Simulation summary

Task: estimate the r²SCAN+U result for Ca3Mo2O12Si3 in Ia-3d, no. 230.
Answer: 11 component of the elastic stiffness tensor in Voigt notation 269 GPa, 12 component of the elastic stiffness tensor in Voigt notation 83.9 GPa and 44 component of the elastic stiffness tensor in Voigt notation 58.0 GPa

Task: estimate the r2SCAN result for indium orthotantalate in Pnc2, no. 30.
Answer: 11 component of the elastic stiffness tensor in Voigt notation 294 GPa, 12 component of the elastic stiffness tensor in Voigt notation 155 GPa, 13 component of the elastic stiffness tensor in Voigt notation 107 GPa, 22 component of the elastic stiffness tensor in Voigt notation 274 GPa, 23 component of the elastic stiffness tensor in Voigt notation 152 GPa and 33 component of the elastic stiffness tensor in Voigt notation 251 GPa

Task: estimate the r2SCAN result for AlC2V5 in Immm, no. 71.
Answer: 44 component of the elastic stiffness tensor in Voigt notation 80.2 GPa, 55 component of the elastic stiffness tensor in Voigt notation 139 GPa and 66 component of the elastic stiffness tensor in Voigt notation 70.7 GPa

Task: estimate the r2SCAN result for CoAuSe4 in P2/m.
Answer: 11 component of the elastic stiffness tensor in Voigt notation 83.7 GPa, 12 component of the elastic stiffness tensor in Voigt notation 31.2 GPa, 13 component of the elastic stiffness tensor in Voigt notation 14.7 GPa, 22 component of the elastic stiffness tensor in Voigt notation 159 GPa, 23 component of the elastic stiffness tensor in Voigt notation 38.2 GPa and 33 component of the elastic stiffness tensor in Voigt notation 95.7 GPa

Task: estimate the r2SCAN result for Ir4Si3VY2 in P-4m2, no. 115.
Answer: 11 component of the elastic stiffness tensor in Voigt notation 275 GPa, 12 component of the elastic stiffness tensor in Voigt notation 151 GPa, 13 component of the elastic stiffness tensor in Voigt notation 146 GPa, 33 component of the elastic stiffness tensor in Voigt notation 264 GPa, 44 component of the elastic stiffness tensor in Voigt notation 68.3 GPa and 66 component of the elastic stiffness tensor in Voigt notation 101 GPa

Task: estimate the r2SCAN result for ordered PtGe0.75Si0.25 in Pm, no. 6.
Answer: 46 component of the elastic stiffness tensor in Voigt notation -3.5 GPa

Task: estimate the r²SCAN+U result for BaCuF7Fe in C2, no. 5.
Answer: 11 component of the elastic stiffness tensor in Voigt notation 130 GPa, 12 component of the elastic stiffness tensor in Voigt notation 38.8 GPa, 13 component of the elastic stiffness tensor in Voigt notation 47.7 GPa, 22 component of the elastic stiffness tensor in Voigt notation 103 GPa, 23 component of the elastic stiffness tensor in Voigt notation 59.9 GPa and 33 component of the elastic stiffness tensor in Voigt notation 79.8 GPa

Q: What does r2SCAN give for Y3Mg3AgAu2 in P-62m?
A: The 11 component of the elastic stiffness tensor in Voigt notation is 99.7 GPa, the 12 component of the elastic stiffness tensor in Voigt notation is 51.9 GPa, the 13 component of the elastic stiffness tensor in Voigt notation is 63.5 GPa, the 33 component of the elastic stiffness tensor in Voigt notation is 90.4 GPa and the 44 component of the elastic stiffness tensor in Voigt notation is 39.6 GPa.